Simulation summary

Within RPBE//r²SCAN+rVV10, the reaction Ca* + F* + Al(CH3)3(g) → Ca(CH3)* + AlF(CH3)2(g) at a top Ca atom (originally bonded to 7 F) on (111) surface of CaF₂ (1.52 nm² supercell) (remark: not checked against measurements) is found to have a reaction energy of the ligand uptake step of 1.15 eV.
Within r²SCAN+rVV10, the reaction Y* + F* + Si(CH3)3(OCH3)(g) → Y(OCH3)* + SiF(CH3)3(g) at a top Y atom (originally bonded to 8 F) on (010) surface of YF₃ (1.66 nm² supercell) (remark: not checked against measurements) is found to have a reaction energy of the ligand uptake step of -0.03 eV.
Within RPBE//r²SCAN+rVV10, the reaction HfBr3* + F* + HBr(g) → HfBr4* + HF(g) at a top Hf atom (originally bonded to already come out onto the surface, 6.3 Å from its site, and has 6 F) on fluorinated monoclinic HfO2(-111), with 18.3 F per nm² (in a rebuilt form of the surface, 1.31 nm² cell) (remark: not checked against measurements; a state may be metastable; the surface has many rebuilt forms, and lower ones may exist; the surface is metastable, as it has a lower form) is found to have a reaction energy of the ligand uptake step of 0.67 eV.
The reaction Fe* + Cl* + Hacac(g) → Fe(acac)* + HCl(g) at a top Fe atom (originally bonded to 5 Cl) on (101̄4) surface of FeCl₂ (1.50 nm² supercell) was studied in HSE06-D3(BJ)//r²SCAN+rVV10 (remark: not checked against measurements), where its reaction energy of the ligand uptake step equals 0.15 eV.
Within rev-vdW-DF2//r²SCAN+rVV10, the reaction Hf(C2H5)2* + F* + Zn(C2H5)2(g) → Hf(C2H5)3* + ZnF(C2H5)(g) at a top Hf atom (originally bonded to 6 F) on amorphous-state HfF₄ (1.39 nm² supercell) (remark: not checked against measurements; one site of one small amorphous model) is found to have a reaction energy of the ligand uptake step of 1.65 eV.
Within RPBE//r²SCAN+rVV10, the reaction HfH* + F* + SiH4(g) → HfH2* + SiH3F(g) at a top Hf atom (originally bonded to 5 F and 1 O) on amorphous HfO₂ surface with an F coverage of 6.7 nm⁻² (1.19 nm² supercell) (remark: not checked against measurements; one patch of a glass that a learned potential made; the surface is metastable, as it has a lower form) is found to have a reaction energy of the ligand uptake step of 0.78 eV.
The reaction Zr* + F* + Hhfac(g) → Zr(hfac)* + HF(g) at a top Zr atom (originally bonded to already come out onto the surface, 6.4 Å from its site, and has 6 F) on fluorinated monoclinic ZrO2(-111), with 18.0 F per nm² (in a rebuilt form of the surface, 1.33 nm² cell) was studied in ωB97M-V//r²SCAN+rVV10 (remark: not checked against measurements; the surface has many rebuilt forms, and lower ones may exist; the surface is metastable, as it has a lower form), where its reaction energy of the ligand uptake step equals -0.68 eV.
The reaction Si* + F* + Ga(NMe2)3(g) → Si(NMe2)* + GaF(NMe2)2(g) at a top Si atom (originally bonded to 3 N and 1 F) on β-Si3N4(0001) with 6.0 F and 6.0 NH per nm² (1.50 nm² cell) was studied in ωB97M-V//r²SCAN+rVV10 (remark: not checked against measurements), where its reaction energy of the ligand uptake step equals 0.16 eV.